First-principles data

crystal, case, functional, remark, result
gaseous SnI, name: tin monoiodide, B2GP-PLYP-D3(BJ)//ωB97X-D3(BJ), not checked against measurements, vertical ionization potential 6.94 eV; adiabatic ionisation energy 6.94 eV; electron affinity E(optimized neutral) − E(optimized anion) 1.44 eV
Si(110) covered with hydrogen except at the reacting site, "band of the wag of SiH2 bonded to Cl and Si (one mode per cell) at the reacting site after the step SiH2Cl2(g) → SiH2Cl* + Cl* (at two bonded surface atoms (bare Si and bare Si)), cell area 1.3 nm²", DFT-PBEsol, the product may have lower forms, harmonic frequency ω 756 cm⁻¹
pair of neutral Sc and Hf atoms in vacuum, "lowest electronic state found, head-on collision, vs. center-of-mass energy", scalar-relativistic PBE0, not checked against measurements, minimum internuclear distance at a collision energy of 300 eV 0.836 Å; minimum internuclear distance at a collision energy of 1000 eV 0.610 Å; minimum internuclear distance at a collision energy of 3000 eV 0.4359 Å
underdense amorphous InGaZnO4 of density 4.75 g/cm³, "In atom (neighbours O at 2.02, 2.03, 2.09 and 2.11 Å; nearest metal Zn at 2.97 Å; 2.18 Å from the defect) at an O vacancy (charge +2; the missing O was bonded to 2 In and 1 Zn; nearest metals In at 2.2 Å, Zn at 2.3 Å, In at 2.4 Å, Ga at 3.2 Å and In at 3.5 Å)", DFT-r2SCAN, "such values missed their lab check, which had only other elements; a learned potential made the glass; includes a lasting rearrangement of the glass", ¹¹⁵In quadrupolar coupling constant C_Q 326 MHz; EFG tensor asymmetry 0.52
dissociation step *CH3CH → *CH3 + *CH on the (0001) facet of Ru, -, RPBE//rev-vdW-DF2, -, transition-state energy relative to the adsorbed reactant 1.02 eV
bare W(110), "surface W atom (bonded to H and 10 W, and to Br of the adsorbate; 0.1 Å above the adsorbate-free surface's top heavy atom) beside reacted HBr (split into Br (on W) and H (on W)), coverage 0.88 per nm²", r2SCAN ΔSCF on r2SCAN+rVV10 geometries, "its lab check passed, but had no case like this; other products may be lower", "E_B(W 4f7/2) (E_F = 0, calibrated to one experimental line) 31.37 eV; W 4f7/2 BE shift from the substrate signal -0.02 eV; initial-state contribution to the W 4f7/2 core-level shift relative to the substrate peak 0.14 eV; final-state contribution to the W 4f7/2 core-level shift relative to the substrate peak -0.16 eV"
single tin adatom on an unsupported perfect monolayer of h-BN, -, HSE06+rVV10 on r2SCAN+rVV10 geometries, not checked against measurements; assumes that the spin changes freely, "E_b for penetration through the sheet, from the landing site 9.06 eV"
organosilica glass (SiCOH) with equimolar CH3 and Si (model composition Si22C22O33H66), "reaction Si-O + H2 → Si-H + H-O of one molecule with one Si-O bond, at the product geometry following scission of a representative 1.64 Å bond in a 149° Si–O–Si linkage, attacked Si originally attached to 2 O and 2 C, leaving-group O to 2 Si", r2SCAN+rVV10, the glass is a bond-switching model, Si–O distance (attacked atom to leaving atom) 3.60 Å; Si–H distance (attacked atom to the molecule's attacking atom) 1.49 Å; H(attacking)–H(transferred) distance 3.29 Å; internuclear distance r from the migrating H to the leaving-group O 0.97 Å
a-InZnO (In:Zn = 5:1), "O atom (bonded to 3 In and 1 Zn; 3.00 Å from the defect) at interstitial H (charge -1; as H on metal; nearest metals In at 1.9 Å, In at 1.9 Å, Zn at 2.8 Å, Zn at 2.9 Å and In at 3.1 Å)", DFT-r2SCAN, such values missed their lab check; a learned potential made the glass; usually not the lowest form at this charge; includes a lasting rearrangement of the glass, C_Q(¹⁷O) -1.76 MHz; EFG tensor asymmetry 0.77
Si-rich a-SiN:H with 13 at.% H (Si52N56H16 model), "reaction Si-N + H2 → Si-H + H-N of one molecule with one Si-N bond, one bond selected for low E_TS, r = 1.85 Å, CN(attacked Si) = 4 N, CN(leaving N) = 3 Si, θ(Si–N–Si) = 110° and 131° relative to the bond", PBE0-D3(BJ) on r2SCAN+rVV10 geometries, the glass is a bond-switching model, "theoretical E_LUMO − E_HOMO at Γ for the starting cell without the molecule 4.08 eV; theoretical band gap E_g of the simulation cell (Γ point, pre-reactive complex) 4.08 eV; theoretical transition-state band gap at Γ 4.00 eV; theoretical HOMO–LUMO gap of the product cell at Γ 4.05 eV"
bare Co(0001), "bis(ethylcyclopentadienyl)ruthenium adsorbed on a full inhibitor layer of butanal (bound by butanal → C4H7O* + ½ H2; 6.1 per nm²), 1.47 nm² cell", rev-vdW-DF2//r2SCAN+rVV10, not checked against measurements, E_ads of the molecule (negative = bound) -0.45 eV
gas-phase dissociative ionization e⁻ + W(CO)4(CNMe) → W(CO)3(CNMe)⁺ + CO + 2 e⁻, CNMe: methyl isocyanide, ωB97M-V//ωB97X-D3(BJ), not checked against measurements; far from the other functionals, thermodynamic threshold energy at 0 K 8.74 eV